* KBC9N3F5 (P21/c): r2SCAN shortest C–N distance 1.15 Å, shortest C–F distance 1.33 Å, C–C nearest-neighbor distance 1.38 Å, shortest B–C distance 1.59 Å, shortest K–N distance 2.85 Å
* V$_{4}$AlSn (#123): r2SCAN V–V nearest-neighbor distance 2.60 Å, shortest V–Al distance 2.72 Å, shortest V–Sn distance 2.83 Å
* BaH$_{2}$At (#69): r2SCAN+rVV10 H–H nearest-neighbor distance 0.75 Å, shortest Ba–H distance 2.68 Å, shortest H–At distance 3.58 Å
* Y$_{2}$In (#189): r2SCAN shortest Y–In distance 3.09 Å
* Na2Lu3(TeO3)4I3 (P2/c): r2SCAN shortest Te–O distance 1.89 Å, shortest Na–O distance 2.25 Å, shortest Lu–O distance 2.27 Å, shortest Na–I distance 3.29 Å
* KAmSiSe$_{4}$ (#4): r2SCAN+rVV10 shortest Si–Se distance 2.25 Å, shortest Am–Se distance 2.95 Å, shortest K–Se distance 3.32 Å
* K$_{2}$AuInI$_{6}$ (#146): r2SCAN+rVV10 shortest Au–I distance 2.70 Å, shortest In–I distance 2.84 Å, shortest K–I distance 3.46 Å
* Sr$_{4}$CaRu$_{3}$O$_{12}$ (#229): r2SCAN shortest Ru–O distance 1.87 Å, shortest Ca–O distance 2.15 Å, shortest Sr–O distance 2.84 Å
* YVS3 (Pnma): r2SCAN shortest V–S distance 2.42 Å, shortest Y–S distance 2.72 Å
* Cs$_{2}$(NH$_{3}$)H$_{2}$ (#8): r2SCAN shortest N–H distance 1.02 Å, H–H nearest-neighbor distance 1.88 Å, shortest Cs–H distance 3.05 Å
* Mn$_{2}$Pd$_{9}$In (#123): r2SCAN shortest Mn–Pd distance 2.75 Å, Pd–Pd nearest-neighbor distance 2.75 Å, shortest Pd–In distance 2.78 Å
* K₃IrCl₇ (Cm, #8): r2SCAN+rVV10 shortest Ir–Cl distance 2.30 Å, shortest K–Cl distance 3.05 Å
* RbK2LiPb4 (Cmcm): r2SCAN shortest Li–Pb distance 2.95 Å, Pb–Pb nearest-neighbor distance 3.05 Å, shortest K–Pb distance 3.55 Å, shortest Rb–Pb distance 3.84 Å
* KBiGeO$_{4}$ (#11): r2SCAN shortest Ge–O distance 1.73 Å, shortest Bi–O distance 2.14 Å, shortest K–O distance 2.63 Å
* TlInI2 (Amm2): r2SCAN+rVV10 shortest In–I distance 3.10 Å, shortest Tl–I distance 3.43 Å
* SrMg$_{3}$Ir$_{2}$ (#191): r2SCAN shortest Mg–Ir distance 2.67 Å, shortest Sr–Ir distance 2.96 Å
* PbYCuS$_{3}$ (#62): r2SCAN shortest Cu–S distance 2.30 Å, shortest Y–S distance 2.71 Å, shortest Pb–S distance 3.03 Å
* Ba$_{2}$Ir$_{3}$Al$_{9}$ (#63): r2SCAN shortest Ir–Al distance 2.57 Å, shortest Ba–Al distance 3.16 Å
* Rb$_{3}$LiU$_{2}$S$_{6}$ (#12): r2SCAN+rVV10 shortest U–S distance 2.71 Å, shortest Li–S distance 2.82 Å, shortest Rb–S distance 3.25 Å
* SrLaAu$_{4}$ (#71): r2SCAN Au–Au nearest-neighbor distance 2.75 Å, shortest La–Au distance 3.25 Å, shortest Sr–Au distance 3.30 Å
* Ba2PtGaO6 (R-3m): r2SCAN shortest Ga–O distance 1.94 Å, shortest Pt–O distance 1.98 Å, shortest Ba–O distance 2.80 Å
* MgHgF6 (R-3): r2SCAN shortest Mg–F distance 1.99 Å, shortest Hg–F distance 2.08 Å
* Cs2NaAlBi2 (Ibam): r2SCAN+rVV10 shortest Al–Bi distance 2.84 Å, shortest Na–Bi distance 3.23 Å, shortest Cs–Bi distance 3.81 Å
* Ti$_{2}$WRh$_{9}$ (#160): r2SCAN shortest Ti–Rh distance 2.66 Å, shortest W–Rh distance 2.66 Å, Rh–Rh nearest-neighbor distance 2.68 Å